Computed values

Within transition-state theory on rev-vdW-DF2//r2SCAN+rVV10 (no better than guessing on published processes), the initial uptake of RuO4 with no inhibitor on bare Ru(0001) versus 4H-SiC(0001), with one OH on each top Si atom (precursor at 10 Pa) (remark: this method missed its lab check on sticking probabilities; first steps on ideal surfaces, not a film's selectivity; the limits are for a further step that takes 1 s or no time; this approach missed its lab check on selectivity; uptake on Ru(0001) may be too high; uptake on hydroxylated SiC is rough) is found to have a lower bound on log10 of the Ru(0001):hydroxylated SiC uptake-rate ratio at 150 °C of 16.6, a lower bound on log10 of the Ru(0001):hydroxylated SiC uptake-rate ratio at 250 °C of 14.2, a lower bound on log10 of the Ru(0001):hydroxylated SiC uptake-rate ratio at 350 °C of 12.4, an upper-bound estimate of the decadic logarithm of the uptake-rate ratio of Ru(0001) to hydroxylated SiC at 150 °C of 27.8, an upper-bound estimate of the decadic logarithm of the uptake-rate ratio of Ru(0001) to hydroxylated SiC at 250 °C of 25.7 and an upper-bound estimate of the decadic logarithm of the uptake-rate ratio of Ru(0001) to hydroxylated SiC at 350 °C of 24.2.